r2SCAN+U shifted to the HSE06 gap run on triclinic Fe3Cr2Ti(PO4)6 (space group P1) finished: computed offset of the absorption onset above the band gap = 0.10 eV, direct absorption edge (α = 10 μm⁻¹) = 4.34 eV, absorption coefficient at 589 nm from direct transitions = 0.0060 per μm, ideal PCE at 0.5 μm absorber thickness (direct transitions only) = 18.3 %